Computed values

Compound, Symmetry, System, Method, Remark, Defect formation energy [eV]
Hf2Si4Ta3, "P2_1/c, no. 14", "neutral missing Si atom (next to 3 Hf, 1 Si and 5 Ta), relative to the pure elements, supercell of 36 atoms", HSE06, doubtful: it includes the strain energy of another functional's geometry, 2.6
Ti4N3, Cmmm, "neutral Ti vacancy (4-fold site), 28-atom cell, N-rich", HSE06, doubtful: it includes the strain energy of another functional's geometry, 0.0
La6P2S3Si, "C2/m, no. 12", "neutral missing La atom (next to 2 P, 3 S and 1 Si), relative to the pure elements, supercell of 36 atoms", r²SCAN, -, 4.3
Mg2Pd9Ta, "P4/mmm, no. 123", "neutral missing Pd atom (site 4 of 4), relative to the pure elements, supercell of 24 atoms", r²SCAN, -, 1.8
BaGe2Pd, "R-3m, no. 166", "neutral missing Pd atom, relative to the pure elements, supercell of 52 atoms", r2SCAN+SOC, doubtful: it includes the strain energy of another functional's geometry, 1.9
AlF6Fe, "P-31c, no. 163", "neutral Al on the Fe site, relative to the pure elements, supercell of 48 atoms", LDA, doubtful: it includes the strain energy of another functional's geometry, -5.5
AlSb2Ti5, "C2/c, no. 15", "neutral Ti on the Al site, relative to the pure elements, supercell of 32 atoms", PBEsol, -, 1.8
Au3CuGa4Sr2, "C222, no. 21", "neutral Cu self-interstitial, relative to the pure elements, supercell of 30 atoms", AM05, doubtful: it includes the strain energy of another functional's geometry, 0.9